Simulation summary

Ba3Sr2Bi3 [P-4m2] | DFT-PBE | density: 5.771 g/cm³ | mean distance to the nearest neighbour: 3.596 Å | lattice constant a: 5.034 Å | lattice constant c: 13.79 Å | mean distance from the Sr site to its first shell of neighbours: 3.548 Å
tetragonal tin dioxide [P4₂/nmc] | DFT-PBEsol | density: 7.313 g/cm³ | mean distance to the nearest neighbour: 2.037 Å | lattice constant a: 3.562 Å | lattice constant c: 5.394 Å | mean distance from the Sn site to its 4 nearest neighbours: 2.037 Å [expt.: SnO2 (tetragonal, P42/mnm): density = 6950 kg/m³ (293 K)]